Computed values

crystal & system & method & remark & result \\
\hline
InGaZnO4 in the amorphous phase & Ga atom (neighbours O at 1.86, 1.87, 1.89, 1.92 and 2.13 Å; nearest metal Ga at 2.88 Å; 2.5 Å from the defect) at interstitial H (charge +1; as a hydroxyl; nearest metals Ga at 2.5 Å, In at 2.6 Å, In at 2.7 Å, In at 2.9 Å and Ga at 2.9 Å) & DFT-r2SCAN & such values missed their lab check; a learned potential made the glass; includes a lasting rearrangement of the glass & C_Q (e²qQ/h) of ⁷¹Ga 9.2 MHz; asymmetry parameter of the nuclear quadrupole interaction 0.31 \\
non-crystalline In-Ga oxide of metal composition In:Ga = 3:1 & Ga atom (bonded to 4 O at 1.78 to 1.88 Å), quenched, defect-free, sample ID 3 & HSE06 on r2SCAN geometries & such values missed their lab check; a learned potential made the glass; the sign means little, as η is near 1 & C_Q (e²qQ/h) of ⁷¹Ga 19.0 MHz \\
amorphous Ga-Zn oxide (Ga:Zn = 5:1) & Ga atom (bonded to 5 O; to 4 O without the defect; 2.56 Å from the defect) at interstitial H (charge -1; as a hydroxyl; nearest metals Ga at 2.6 Å, Zn at 2.7 Å, Ga at 3.1 Å, Ga at 3.2 Å and Ga at 3.3 Å) & LAK on r2SCAN geometries & such values missed their lab check; a learned potential made the glass; metals trap two of the electrons, and in HSE06 such forms are almost never as stable as charge +1; includes a lasting rearrangement of the glass & C_Q (e²qQ/h) of ⁷¹Ga 8.9 MHz \\
amorphous oxide with a metal composition of In:Ga:Zn = 1:3:2 & Ga atom (bonded to 4 O at 1.83 to 1.84 Å), quenched, defect-free, sample ID 2 & LAK on r2SCAN geometries & such values missed their lab check; a learned potential made the glass & C_Q (e²qQ/h) of ⁷¹Ga 12.6 MHz \\
Ga2O3 in the amorphous phase & Ga atom (neighbours O at 1.83, 1.86 and 1.87 Å; H at 1.55 Å; nearest metal Ga at 3.04 Å; 1.55 Å from the defect) at an O vacancy holding one H (charge -1; as H on metal; the missing O was bonded to 3 Ga; nearest metals Ga at 1.3 Å, Ga at 1.6 Å, Ga at 2.6 Å, Ga at 3.5 Å and Ga at 3.5 Å) & LAK on r2SCAN geometries & such values missed their lab check; a learned potential made the glass; metals trap two of the electrons, and in HSE06 such forms are almost never as stable as charge +1 & C_Q (e²qQ/h) of ⁷¹Ga 15.1 MHz; asymmetry parameter of the nuclear quadrupole interaction 0.85 \\
non-crystalline In-Ga oxide of metal composition In:Ga = 1:2 & Ga atom (bonded to 5 O; 3.52 Å from the defect) at interstitial H (charge +1; as a hydroxyl; nearest metals Ga at 2.5 Å, Ga at 2.5 Å, Ga at 2.7 Å, Ga at 3.3 Å and Ga at 3.5 Å) & LAK on r2SCAN geometries & such values missed their lab check; a learned potential made the glass; the sign means little, as η is near 1 & C_Q (e²qQ/h) of ⁷¹Ga 23.0 MHz \\
amorphous oxide with a metal composition of In:Ga:Zn = 4:2:3 & Ga atom (bonded to 5 O; 3.59 Å from the defect) at an O vacancy (charge +2; the missing O was bonded to 1 In, 1 Ga and 1 Zn; nearest metals Zn at 2.0 Å, Ga at 2.5 Å, In at 2.5 Å, Zn at 3.2 Å and Ga at 3.6 Å) & HSE06 on r2SCAN geometries & such values missed their lab check; a learned potential made the glass & C_Q (e²qQ/h) of ⁷¹Ga 20.3 MHz \\
amorphous In-Ga-Zn oxide (In:Ga:Zn = 3:1:2) & Ga atom (bonded to 4 O; 3.53 Å from the defect) at an O vacancy holding one H (charge +1; as H on metal; the missing O was bonded to 2 In, 1 Ga and 1 Zn; nearest metals Zn at 1.8 Å, In at 2.0 Å, In at 2.1 Å, Ga at 2.8 Å and Ga at 3.5 Å) & DFT-r2SCAN & such values missed their lab check; a learned potential made the glass & C_Q (e²qQ/h) of ⁷¹Ga 18.7 MHz; asymmetry parameter of the nuclear quadrupole interaction 0.65 \\